We ran r²SCAN on Sb2SiO5 [P21/c] and found that its shear modulus μ is 7 GPa and its E-modulus is 17 GPa.
We ran r2SCAN+rVV10 on CsMg5H11 [P21] and found that its ΔE_f is -0.26 eV per atom.
We ran r²SCAN on the Ba3HfO5(010) surface [Amm2] and found that its E_surf is 0.82 J m-2.
We ran r²SCAN on KSc3S5 [Pnma] and found that its ΔE_f is -2.14 eV per atom.
When LiCo3Al4 [Im-3m] is calculated with r²SCAN, the bulk modulus is 145 GPa.
When interstitial He in Ta2Nb4SbS7 [Pm] is calculated with r²SCAN, the single-atom helium binding energy in the host is 0.00 eV, the effective volume of one added helium atom is 0.3 Å^3 and the difference in total cell magnetic moment (with minus without one interstitial He atom) is 0.00 Bohr magnetons.
When K2Pt8Ge [Amm2] is calculated with PBEsol, the D_calc is 13.87 g/cm³ and the D(E_F) is 0.84 per eV per atom.
We ran r²SCAN on Fe9Ni8Te4 [P4/m] and found that its Wulff-shape surface energy Σγ_hkl A_hkl/ΣA_hkl is 0.92 J m-2, its percentage of total facet area from the dominant form in the equilibrium morphology is 56 %, its flatness of the equilibrium crystal habit is 1, its particle elongation (Gibbs–Wulff construction) is 1.48, its Wulff shape sphericity Ψ is 0.88 and its energy of formation of a 5 nm nanocrystal is 0.113 eV per atom.
When a neutral Cu vacancy in Y4CuAu3Si4 [P63/mmc] is calculated with r²SCAN, the net magnetic moment of the vacancy supercell relative to the pristine supercell is 0.00 Bohr magnetons.
We ran the study of adsorption in HSE06+D4 (starting from r2SCAN's structures) on the BaGe2O5(001) surface [Cmce] and found that its adsorption energy E_ads of CO calculated using HSE06 with the D4 dispersion correction is -0.27 eV.
We ran r2SCAN+U on Li12Fe16SiO32 [P-43m] and found that its max. atomic moment is 4.01 Bohr magnetons, its volume magnetization μ_0M is 0.80 T and its magnetic energy difference ΔE = E_other − E_FM (lowest-energy other order) is -8 meV per magnetic atom.
When YB2C2 [P4/mbm] is calculated with r²SCAN, the net spin moment is 0.00 μB per atom.